r²SCAN on HSE06 geometries gives Rh_{Al} in alpha-Al₂O₃ (charge +1, spin 1/2, about C1 symmetry, nucleus: O with 3 Al at 1.89 to 2.05 Å and 1 Rh at 1.97 Å, 1.97 Å from the atom with the most spin) a ¹⁷O quadrupole coupling constant of -4.09 MHz and a net unpaired spin inside the atomic Voronoi polyhedron of 0.030 electrons.

HSE06 on r²SCAN geometries predicts that interstitial H at the 30° Shockley partial in C (Fd-3m) (Burgers vector 1/6⟨112⟩, line along ⟨110⟩, glide plane (111), core structure: glide set, with its core atoms paired along the line, one defect per 10.1 Å of line) (remark: not checked against measurements) has an equilibrium charge state q at the dislocation core for E_F = E_VBM + E_g/2 of 0.00 e, a ground-state charge of the defect in bulk material away from the dislocation, E_F at the middle of the band gap of 0.00 e, a (+1/0) transition level above the bulk valence band maximum for the defect at the dislocation core of 0.77 eV, a (0/-1) transition level above the bulk valence band maximum for the defect at the dislocation core of 3.18 eV, a (+1/0) transition level above the bulk valence band maximum for the defect in bulk material of 1.55 eV and a (0/-1) transition level above the bulk valence band maximum for the defect in bulk material of 3.97 eV.

r²SCAN ΔSCF on r²SCAN+rVV10 geometries gives a surface Si atom (bonded to 2 O and C, and to O of the adsorbate; 0.4 Å below the adsorbate-free surface's top heavy atom) beside reacted Hf(OiPr)4 (split into C9H21HfO3 (on O) and C3H7O (on Si)) on amorphous SiO₂ with a surface Si-CH₃ density of 4.1 nm⁻² (surface coverage 0.34 nm⁻²) (remark: its lab check passed, but had no case like this; one small patch, and a learned potential made the glass; other products may be lower) a Si 2p3/2 binding energy (referenced to the vacuum level of the adsorbate-free surface, calibrated to one measured line) of 107.38 eV, a silicon 2p3/2 core-electron binding energy shift (ΔCEBE) from the same level in the substrate of -0.71 eV, an initial-state component of the Si 2p3/2 binding energy shift with respect to the substrate line of -0.58 eV and a final-state term of ΔE_B(Si 2p3/2) relative to the substrate peak of -0.13 eV.

r2SCAN meta-GGA gives substitutional Na on the Zr site in amorphous ZrB₂ (avg. over sites) (remark: not checked against measurements; a learned potential made the glass; sites were chosen for an easy hop of the host's atom) a solute–vacancy binding energy for an adjacent Zr vacancy (positive = attraction) of 0.16 eV, an activation barrier for a jump into an adjacent vacant Zr site of 0.43 eV and a Q − Q_self for the vacancy hop, with Zr as the self-diffusing atom (barrier difference less binding) of -1.18 eV.